Calculations on tetragonal Co2NiGa3 in P4/mmm, #123 with r2SCAN meta-GGA yield a magnetic moment of 0.00 μB/atom.
Calculations on tetragonal PuMn2Si2 in I4/mmm, #139 with r2SCAN meta-GGA yield a magnetic moment of 0.00 μB/atom.
Calculations on Fe3NiN in Pm-3m with r2SCAN meta-GGA yield a magnetic moment of 1.77 μB/atom. In experiments on it, the saturation moment per atom is 1.44 μB.
With r2SCAN meta-GGA, we obtain for tetragonal CoNi2Zn4 in I4/mmm, #139 a magnetic moment of 0.00 μB/atom.
With r2SCAN meta-GGA, we obtain for Ag2AlF6 in P21/c a magnetic moment of 0.11 μB/atom.
With r2SCAN meta-GGA, we obtain for Mg2ZrCo in P4mm a magnetic moment of 0.00 μB/atom.
Calculations on tetragonal Rb2SrNp2O7 in I4/mmm, #139 with r2SCAN meta-GGA yield a magnetic moment of 0.00 μB/atom.
Calculations on Sc2ZrSi2 in P4/mbm with r2SCAN meta-GGA yield a magnetic moment of 0.00 μB/atom.
Calculations on angelellite (Fe4O3(AsO4)2) in P-1, #2 with r2SCAN+U yield a magnetic moment of 0.00 μB/atom.
Calculations on tetragonal FeCo3 in I4/mmm, #139 with r2SCAN meta-GGA yield a magnetic moment of 2.03 μB/atom.
With r2SCAN meta-GGA, we obtain for orthorhombic Sc5Fe2Te2 in Cmcm, #63 a magnetic moment of 0.00 μB/atom.
With r2SCAN+rVV10, we obtain for tetragonal GdAuTe2 in P-421m, #113 a magnetic moment of 0.00 μB/atom.
With r2SCAN meta-GGA, we obtain for FeSc2S4 in Fd-3m a magnetic moment of 0.00 μB/atom.
With r2SCAN+U, we obtain for FrMnInF6 in Imma a magnetic moment of 0.00 μB/atom.
With r2SCAN meta-GGA, we obtain for rhombohedral Nb2Mn3Co in R-3m, #166 a magnetic moment of 0.00 μB/atom.
With r2SCAN+U, we obtain for orthorhombic SrNiPdO4 in Imma, #74 a magnetic moment of 0.29 μB/atom.
Calculations on monoclinic CaCe2I6 in C2/m, #12 with r2SCAN+rVV10 yield a magnetic moment of 0.00 μB/atom.
With r2SCAN+U+rVV10, we obtain for triclinic KMo2Br11 in P-1, #2 a magnetic moment of 0.14 μB/atom.
With r2SCAN meta-GGA, we obtain for CeNiNpS4 in P21/m a magnetic moment of 0.00 μB/atom.
With r2SCAN meta-GGA, we obtain for hexagonal Ti5Sb3Se in P63/mcm, #193 a magnetic moment of 0.04 μB/atom.
With r2SCAN+rVV10, we obtain for orthorhombic Y6SnSe4 in Cmcm, #63 a magnetic moment of 0.08 μB/atom.
With r2SCAN+U, we obtain for cubic BaSrCeFeO6 in F-43m, #216 a magnetic moment of 0.40 μB/atom.
Calculations on Ti2RhPt in C2/m with r2SCAN meta-GGA yield a magnetic moment of 0.00 μB/atom.
With r2SCAN+rVV10, we obtain for hexagonal Y6AuBi2 in P-62m, #189 a magnetic moment of 0.58 μB/atom.
Calculations on monoclinic Ba3CuPtO6 in C2/c, #15 with r2SCAN meta-GGA yield a magnetic moment of 0.00 μB/atom.
With r2SCAN+U, we obtain for rhombohedral Zn2FeCr3O8 in R-3m, #166 a magnetic moment of 0.00 μB/atom.
Calculations on orthorhombic Mg2Co5P3 in Cmc21, #36 with r2SCAN meta-GGA yield a magnetic moment of 0.00 μB/atom.
Calculations on orthorhombic Ce2ZrS5 in Pnma, #62 with r2SCAN meta-GGA yield a magnetic moment of 0.25 μB/atom.
With r2SCAN+U, we obtain for triclinic CrTi3Sb2(PO4)6 in P1, #1 a magnetic moment of 0.06 μB/atom.
With r2SCAN meta-GGA, we obtain for triclinic Gd3(BO3)S3 in P-1, #2 a magnetic moment of 0.00 μB/atom.
With r2SCAN meta-GGA, we obtain for orthorhombic Sc5Bi2 in Cmcm, #63 a magnetic moment of 0.10 μB/atom.
With r2SCAN+U, we obtain for monoclinic CsPu2F8 in C2/m, #12 a magnetic moment of 0.82 μB/atom.